First-principles data

second transition state (TS2) on the pathway in which HF2⁻ attacks TaO(OH)2-OTaO(OH)2 (a cluster representing Ta2O5) in water and breaks its Ta–O bond, no further explicit waters, etchant at 1 mol/L, a path on which the metal first binds the new group; at this point: Ta-F forms and H transfer by ωB97M-V/SMD//B3LYP-D4 -> Wiberg bond order (WBO) of the tantalum–oxygen bond to the leaving group 0.61, IAO net charge q(Ta) of the central atom 1.95 e, charge of the departing O atom in the intrinsic atomic orbital basis -0.83 e, Wiberg bond order of the Ta–F bond being formed 0.04